Relaxed structures from a DFT study of interstitial P in InP (F-43m)

They can include metastable forms, forms that only their symmetry keeps from distorting, and reference structures, such as a clean host or a free molecule. Many lattices were held, and may come from another functional. Learned potentials proposed many of the starting structures, and made any amorphous part.

A supercell with the defect (32 In and 33 P atoms, charge +1), relaxed in r2SCAN:
65
Lattice="0 0 11.8134 0 11.8135 0 -11.8135 0 0" pbc="T T T"
In -3.047 3.066 0.012
In -11.805 5.887 0.009
In -5.847 5.949 0.012
In -8.755 8.691 0.022
In -11.754 1.052 0.06
P -11.206 10.557 0.608
P -1.406 10.073 1.423
P -7.394 10.32 1.447
P -4.411 1.464 1.45
P -7.26 4.498 1.523
P -1.502 4.459 1.495
P -10.306 7.294 1.508
P -4.424 7.415 1.507
P -10.124 1.932 1.689
In -2.868 11.804 2.849
In -8.947 11.773 2.865
In -5.898 2.899 2.977
In -8.814 5.886 2.999
In -2.991 5.908 2.978
In -5.91 8.902 2.965
In -0.031 3.151 3.111
In -11.793 8.69 3.06
P -7.417 1.419 4.396
P -1.451 1.463 4.398
P -4.444 4.402 4.437
P -7.366 7.416 4.447
P -10.366 10.32 4.418
P -4.386 10.381 4.387
P -1.523 7.327 4.503
P -10.29 4.498 4.554
In -5.915 0.007 5.898
In -8.836 2.9 5.916
In -2.969 2.911 5.878
In -5.915 5.901 5.898
In -8.849 8.902 5.903
In -2.983 8.877 5.898
In -0.004 11.803 5.903
In -11.801 5.948 5.967
P -1.514 4.442 7.32
P -10.363 1.463 7.402
P -4.42 1.454 7.394
P -7.376 4.403 7.37
P -10.307 7.416 7.389
P -4.45 7.396 7.363
P -1.477 10.323 7.38
P -7.426 10.38 7.427
In -5.936 2.912 8.846
In -11.802 3.064 8.766
In -8.837 5.909 8.821
In -3.004 5.873 8.808
In -0.085 8.762 8.823
In -5.916 8.877 8.83
In -8.963 11.804 8.945
In -2.958 11.763 8.856
P -1.603 1.689 10.211
P -4.493 4.444 10.299
P -10.319 4.459 10.311
P -7.312 7.328 10.29
P -1.506 7.279 10.307
P -4.433 10.323 10.336
P -7.416 1.464 10.362
P -10.391 10.074 10.408
In -2.99 8.76 11.728
In -8.704 3.152 11.782
In -5.909 11.803 11.808

A supercell with the defect (32 In and 33 P atoms, charge +1), relaxed in HSE06:
65
Lattice="0 0 11.8134 0 11.8135 0 -11.8135 0 0" pbc="T T T"
In -3.047 3.065 0.014
In -11.804 5.887 0.009
In -5.85 5.946 0.012
In -8.755 8.696 0.022
In -11.758 1.053 0.055
P -11.206 10.565 0.608
P -1.405 10.072 1.424
P -7.395 10.322 1.449
P -4.409 1.462 1.453
P -7.265 4.497 1.522
P -1.501 4.459 1.495
P -10.309 7.302 1.504
P -4.425 7.412 1.505
P -10.129 1.926 1.684
In -8.946 11.774 2.868
In -2.868 11.804 2.857
In -5.897 2.901 2.976
In -8.819 5.888 2.996
In -2.988 5.909 2.978
In -5.91 8.898 2.964
In -0.03 3.147 3.108
In -11.792 8.695 3.059
P -7.418 1.422 4.396
P -1.451 1.465 4.401
P -4.444 4.404 4.436
P -7.369 7.413 4.445
P -10.365 10.322 4.419
P -4.388 10.376 4.388
P -10.292 4.497 4.549
P -1.52 7.33 4.501
In -5.916 0.007 5.897
In -8.837 2.902 5.917
In -2.969 2.914 5.879
In -5.915 5.901 5.898
In -8.85 8.898 5.903
In -2.982 8.875 5.899
In -0.004 11.802 5.905
In -11.801 5.945 5.965
P -1.513 4.443 7.321
P -10.361 1.463 7.404
P -4.422 1.454 7.392
P -7.377 4.405 7.37
P -10.308 7.413 7.388
P -4.45 7.395 7.363
P -1.477 10.323 7.381
P -7.425 10.377 7.425
In -5.935 2.914 8.845
In -11.8 3.065 8.767
In -8.836 5.909 8.824
In -3.004 5.872 8.81
In -0.084 8.76 8.825
In -5.915 8.876 8.831
In -8.956 11.805 8.945
In -2.959 11.764 8.854
P -1.604 1.694 10.209
P -4.492 4.443 10.301
P -10.319 4.459 10.312
P -7.313 7.33 10.293
P -1.506 7.28 10.307
P -4.432 10.323 10.336
P -7.412 1.465 10.362
P -10.389 10.072 10.407
In -2.989 8.759 11.729
In -8.705 3.147 11.783
In -5.907 11.802 11.81

A supercell with the defect (32 In and 33 P atoms, charge +1), relaxed in PBEsol:
65
Lattice="0 0 11.8134 0 11.8135 0 -11.8135 0 0" pbc="T T T"
In -11.765 1.03 0.048
In -3.045 3.064 0.015
In -11.803 5.888 0.01
In -5.845 5.948 0.018
In -8.743 8.688 0.018
P -11.18 10.543 0.633
P -1.398 10.074 1.433
P -7.391 10.318 1.448
P -4.413 1.465 1.452
P -7.268 4.499 1.522
P -1.5 4.46 1.494
P -10.31 7.308 1.504
P -4.423 7.418 1.511
P -10.133 1.925 1.68
In -2.866 11.805 2.848
In -8.96 11.766 2.854
In -5.903 2.9 2.975
In -8.819 5.891 2.995
In -2.991 5.906 2.977
In -5.908 8.903 2.972
In -0.034 3.147 3.106
In -11.795 8.687 3.071
P -7.429 1.417 4.384
P -1.453 1.465 4.399
P -4.446 4.402 4.436
P -7.367 7.413 4.447
P -10.365 10.319 4.422
P -4.387 10.387 4.39
P -10.292 4.499 4.547
P -1.527 7.323 4.508
In -5.919 0.018 5.893
In -8.838 2.9 5.91
In -2.968 2.914 5.878
In -5.914 5.899 5.899
In -8.841 8.903 5.906
In -2.986 8.879 5.899
In -0.007 11.804 5.905
In -11.796 5.947 5.969
P -1.513 4.444 7.321
P -10.362 1.465 7.4
P -4.421 1.458 7.393
P -7.377 4.402 7.367
P -10.303 7.418 7.39
P -4.45 7.395 7.364
P -1.475 10.321 7.381
P -7.423 10.387 7.426
In -5.936 2.915 8.846
In -11.799 3.064 8.768
In -8.836 5.906 8.821
In -3.003 5.874 8.811
In -0.08 8.763 8.829
In -5.914 8.879 8.828
In -8.966 11.805 8.947
In -2.961 11.761 8.852
P -1.613 1.693 10.2
P -4.493 4.445 10.301
P -10.32 4.461 10.312
P -7.306 7.323 10.286
P -1.504 7.28 10.309
P -4.432 10.32 10.339
P -7.414 1.465 10.36
P -10.382 10.074 10.413
In -2.984 8.763 11.734
In -8.708 3.147 11.779
In -5.909 11.805 11.806

A supercell with the defect (32 In and 33 P atoms, charge +1), relaxed in RPBE:
65
Lattice="0 0 11.8134 0 11.8135 0 -11.8135 0 0" pbc="T T T"
In -3.052 3.06 0.008
In -11.8 5.879 0.012
In -5.834 5.957 0.021
In -8.747 8.682 0.006
In -11.753 1.07 0.062
P -11.173 10.567 0.641
P -1.393 10.09 1.42
P -7.394 10.312 1.441
P -4.415 1.463 1.45
P -1.502 4.45 1.491
P -7.252 4.507 1.53
P -10.311 7.304 1.503
P -4.414 7.428 1.516
P -10.112 1.952 1.701
In -8.971 11.755 2.842
In -2.857 11.807 2.835
In -5.906 2.89 2.982
In -8.819 5.891 2.996
In -2.994 5.898 2.974
In -5.908 8.909 2.973
In -0.035 3.159 3.125
In -11.809 8.681 3.068
P -7.434 1.4 4.379
P -1.452 1.461 4.398
P -4.449 4.397 4.437
P -7.366 7.418 4.448
P -10.373 10.312 4.419
P -4.381 10.395 4.383
P -1.533 7.314 4.51
P -10.284 4.507 4.563
In -5.919 0.012 5.894
In -8.831 2.889 5.908
In -2.971 2.906 5.875
In -5.915 5.901 5.897
In -8.84 8.91 5.905
In -2.989 8.882 5.893
In -0.004 11.802 5.903
In -11.793 5.957 5.982
P -1.517 4.443 7.315
P -4.419 1.449 7.395
P -10.363 1.463 7.399
P -7.376 4.397 7.363
P -10.298 7.429 7.399
P -4.452 7.399 7.361
P -1.473 10.317 7.378
P -7.43 10.395 7.432
In -5.939 2.906 8.843
In -11.806 3.06 8.762
In -8.838 5.898 8.818
In -3.01 5.87 8.804
In -0.087 8.765 8.836
In -5.921 8.882 8.824
In -2.96 11.747 8.854
In -8.978 11.807 8.957
P -1.615 1.682 10.198
P -10.321 4.45 10.31
P -4.499 4.443 10.297
P -7.305 7.315 10.28
P -1.504 7.267 10.309
P -4.435 10.316 10.34
P -7.416 1.461 10.362
P -10.394 10.09 10.42
In -2.977 8.764 11.727
In -8.689 3.159 11.778
In -5.91 11.801 11.809
